Formula & System & Method & Remark & Result \\
\hline
amorphous GeSe2 & one He atom, at one cell's bottleneck, centred 2.31 Å from the nearest atom of the undisturbed glass, closest contact He to Se 2.67 Å & r²SCAN on r²SCAN+rVV10 geometries & not checked against measurements; a learned potential made the glass & energy barrier for permeation from the gas phase to the highest saddle point on the most favourable path through the glass 0.44 eV; migration energy Em (deepest site to the peak of the lowest-barrier path across the glass) 0.42 eV \\
non-crystalline Sc2O3 & one He atom, at one cell's bottleneck, in a ring of 4 Sc and 4 O atoms, centred 1.5 Å from the nearest atom of the undisturbed glass, closest contact He to O 2.04 Å & rev-vdW-DF2 on r²SCAN+rVV10 geometries & not checked against measurements; a learned potential made the glass & energy barrier for permeation from the gas phase to the highest saddle point on the most favourable path through the glass 1.42 eV; migration energy Em (deepest site to the peak of the lowest-barrier path across the glass) 0.91 eV \\
BSG (Si30B8O72, B:Si = 4:15) & one HF molecule, at one cell's bottleneck, in a ring of 6 Si, 2 B and 8 O atoms, centred 2.03 Å from the nearest atom of the undisturbed glass, closest contact H to O 1.54 Å & PBE0-D3(BJ) on r²SCAN+rVV10 geometries & not checked against measurements; the glass is a bond-switching model & energy barrier for permeation from the gas phase to the highest saddle point on the most favourable path through the glass 0.25 eV; migration energy Em (deepest site to the peak of the lowest-barrier path across the glass) 0.70 eV \\
non-crystalline SiO2 & one NH3 molecule, at one cell's bottleneck, in a ring of 11 Si and 11 O atoms, centred 2.2 Å from the nearest atom of the undisturbed glass, closest contact H to O 2.10 Å & r²SCAN on r²SCAN+rVV10 geometries & not checked against measurements; a learned potential made the glass; a lower path may be missing & energy barrier for permeation from the gas phase to the highest saddle point on the most favourable path through the glass 0.69 eV; migration energy Em (deepest site to the peak of the lowest-barrier path across the glass) 1.21 eV \\
non-crystalline InGaZnO4 & one Ar atom, at one cell's bottleneck, in a ring of 1 Ga, 2 In, 2 Zn and 5 O atoms, centred 1.79 Å from the nearest atom of the undisturbed glass, closest contact Ar to In 2.54 Å & r²SCAN+rVV10 & not checked against measurements; a learned potential made the glass; bonds of the glass change; one of the path's saddles is unconfirmed, so the barrier may be too low; a lower path may be missing & energy barrier for permeation from the gas phase to the highest saddle point on the most favourable path through the glass 4.10 eV; migration energy Em (deepest site to the peak of the lowest-barrier path across the glass) 2.86 eV; ZPE-corrected minus uncorrected permeation barrier 0.03 eV \\
amorphous WO3 & one N2 molecule & PBE0-D3(BJ) on r²SCAN+rVV10 geometries & not checked against measurements; a learned potential made the glass; its cells are open ones, with large voids; in some cells the gas only turns or shifts at the saddle, or a lower path may be missing, or the top is approximate, as no saddle converged, or what the saddle joins is unconfirmed, or the barrier is only a lower bound for its path & median activation energy of permeability for 3 model cells (peak of the lowest-barrier path across the glass, gas-phase reference) -0.18 eV \\
carbon-doped oxide (SiCOH) with one CH3 per Si (amorphous Si22C22O33H66 model) & one NO molecule, diffusion bottleneck in a single cell, its center 1.68 Å from the closest atom of the guest-free glass, closest contact d(O–H) = 2.50 Å & PBE0-D3(BJ) on r²SCAN+rVV10 geometries & not checked against measurements; the glass is a bond-switching model; the search can miss sites where the gas takes an electron or reacts; what the saddle joins is unconfirmed; one of the path's saddles is unconfirmed, so the barrier may be too low; a lower path may be missing; the top is approximate, as no saddle converged & energy barrier for permeation from the gas phase to the highest saddle point on the most favourable path through the glass 0.12 eV; migration energy Em (deepest site to the peak of the lowest-barrier path across the glass) 0.34 eV \\
non-crystalline La2Si2O7 & one triplet O2 molecule & r²SCAN+rVV10 & not checked against measurements; a learned potential made the glass; the search can miss sites where the gas takes an electron or reacts; in some cells one of the path's saddles is unconfirmed, so the barrier may be too low, or a lower path may be missing, or the barrier is only a lower bound for its path & median activation energy of permeability for 5 model cells (peak of the lowest-barrier path across the glass, gas-phase reference) 1.76 eV; zero-point-corrected permeation barrier (maximum along the most favorable pathway through the glass, referenced to the isolated gas-phase species, median of 5 simulation cells) 1.82 eV; 5-cell median of the bottleneck energy on the easiest diffusion path through the glass, relative to the most stable site 1.73 eV; activation energy for diffusion with ZPE correction (peak of the most favourable route through the glass, measured from the lowest-energy site, median across 5 cells) 1.72 eV \\
non-crystalline Y2Si2O7 & one He atom, at one cell's bottleneck, in a ring of 2 Y, 2 Si and 4 O atoms, centred 1.67 Å from the nearest atom of the undisturbed glass, closest contact He to O 2.11 Å & PBE0-D3(BJ) on r²SCAN+rVV10 geometries & not checked against measurements; a learned potential made the glass & energy barrier for permeation from the gas phase to the highest saddle point on the most favourable path through the glass 1.30 eV; migration energy Em (deepest site to the peak of the lowest-barrier path across the glass) 1.29 eV \\
non-crystalline MgAl2O4 & one H2O molecule, diffusion bottleneck in a single cell, its center 1.65 Å from the closest atom of the guest-free glass, closest contact d(H–O) = 1.27 Å & r²SCAN on r²SCAN+rVV10 geometries & not checked against measurements; a learned potential made the glass; bonds of the glass change; for the intact gas, which may also react with the glass; the gas reacts beyond the saddle & energy barrier for permeation from the gas phase to the highest saddle point on the most favourable path through the glass 2.18 eV; migration energy Em (deepest site to the peak of the lowest-barrier path across the glass) 2.44 eV \\
Si46N32C26H28 model of a-SiCN:H at 21 at% H & one NH3 molecule, at one cell's bottleneck, in a ring of 10 Si, 6 C and 4 N atoms, centred 1.79 Å from the nearest atom of the undisturbed glass, closest contact H to N 1.85 Å & rev-vdW-DF2 on r²SCAN+rVV10 geometries & not checked against measurements; the glass is a bond-switching model; for the intact gas, which may also react with the glass & energy barrier for permeation from the gas phase to the highest saddle point on the most favourable path through the glass 0.50 eV \\
non-crystalline TiSi2O6 & one H2O molecule, at one cell's bottleneck, in a ring of 4 Ti, 6 Si and 10 O atoms, centred 2.05 Å from the nearest atom of the undisturbed glass, closest contact H to O 1.82 Å & r²SCAN on r²SCAN+rVV10 geometries & not checked against measurements; a learned potential made the glass; a lower path may be missing & energy barrier for permeation from the gas phase to the highest saddle point on the most favourable path through the glass 0.27 eV; migration energy Em (deepest site to the peak of the lowest-barrier path across the glass) 1.17 eV \\